Pb$_2$AlTaO$_6$ (Fm$\bar{3}$m, cubic) by revPBE => ω$_{max}$(Γ) of the simulation cell 780.0 1/cm, Poisson's ratio (Voigt–Reuss–Hill average) 0.280, polycrystalline P-wave velocity 5.397 km/s, speed of sound (shear waves, polycrystal) 2.983 km/s, elastic-constant Debye temperature T$_D$ 425.1 K
MnVO3 (R3c) by CHGNet 0.3.0 (machine-learned potential) => ω$_{max}$(Γ) of the simulation cell 493.0 1/cm
AlIn$_2$Ga$_3$Sb$_6$ (P31m, trigonal) by r2SCAN => ω$_{max}$(Γ) of the simulation cell 311.0 1/cm
3C-GeC by r2SCAN => ω$_{max}$(Γ) of the simulation cell 775.2 1/cm, ΔE$_{mix}$ vs. Fd$\bar{3}$m Ge and Fd$\bar{3}$m C 317.4 meV/atom